Simulation summary

MVS predicts that InGa3Al2N6 (space group P31m) has an electron effective mass m* of 0.23 m_e.
MACE-MPA-0 (machine-learned potential) gives an iron dopant on a rhodium site in Hf-Rh-Co-In compound HfRhCoIn (space group I-4m2) (site fraction 1/8) (remark: doubtful) a substitutional energy of 1.39 eV.